DFT results

In the lab, HfO2 (phase not stated) shows an electronic permittivity of 4 (from refractive index squared). Calculations on monoclinic HfO2 (P21/c) with PBEsol yield a min. optical phonon freq. at Γ (imag. as negative) of 118.2 cm⁻¹ and a one-third of the trace of the high-frequency dielectric tensor of 4.892.
Calculations on indium monotelluride (P6_3/mmc, hexagonal) (+1.6% axial strain in the [11-20] direction) with LDA yield a min. optical phonon freq. at Γ (imag. as negative) of 19.35 cm⁻¹.